At the hybrid DFT (HSE06) level, monoclinic Cs2BaCd2Te4 (010) in C2/m, No. 12 (7.1 Å film) shows a calculated min. direct gap of 1.044 eV.
At the r2SCAN+D3(BJ)+SOC level, hexagonal Sc4SnC2Se (11-20) in P-6m2, No. 187 (8.5 Å film) shows a calculated min. direct gap of 0.287 eV.
At the HSE06+D3(BJ) level, a 2D slab of triclinic InSb3S2Te4 in P1, No. 1 (2 layers) shows a calculated min. direct gap of 1.052 eV and an orientationally averaged effective hole mass (harmonic average) of 0.252 mₑ.
At the hybrid DFT (HSE06) level, orthorhombic BaCaSi (100) in Pnma, No. 62 (16.9 Å film) shows a calculated min. direct gap of 0.278 eV.
At the HISS level, monoclinic Ge6SiC (010) in Cm, No. 8 (7.5 Å film) shows a calculated min. direct gap of 0.786 eV.
According to HSE03, Rb5H3Cl2 in C2/m has a calculated min. direct gap of 4.110 eV.
At the hybrid DFT (HSE06) level, the (010) surface of TlCuTiTe3 in P21/m (3.9 Å film) shows a calculated min. direct gap of 1.786 eV.
According to HISS, the (100) surface of Zr2TiO6 in P42/mnm (9.5 Å film) has a calculated min. direct gap of 5.491 eV.
According to GAM, hexagonal NiSe (0001) in P63/m, No. 176 (3.7 Å film) has a calculated min. direct gap of 0.201 eV.
At the r2SCAN+rVV10 level, a 2D slab of monoclinic HgPH3 in P21/m, No. 11 (2 layers) shows a calculated min. direct gap of 2.828 eV.
At the LAK level, tetragonal AlBN2 (100) in P-4m2, No. 115 (12.6 Å film) shows a calculated min. direct gap of 2.977 eV.
At the hybrid DFT (HSE06) level, the (10-11) surface of SrMg2As2 in P-3m1 (6.8 Å film) shows a calculated min. direct gap of 2.181 eV.
At the hybrid DFT (HSE06) level, monoclinic Sr2InNbO6 (010) in P21/c, No. 14 (5.8 Å film) shows a calculated min. direct gap of 4.232 eV.
According to HISS, cubic Fr2RbLuF6 (110) in Fm-3m, No. 225 (13.6 Å film) has a calculated min. direct gap of 7.822 eV.
According to HISS, the (110) surface of Ga2Si2O7 in C2/m (9.7 Å film) has a calculated min. direct gap of 6.252 eV.
At the MS1 level, hexagonal K3Bi (0001) in P63/mmc, No. 194 (21.7 Å film) shows a calculated min. direct gap of 0.435 eV.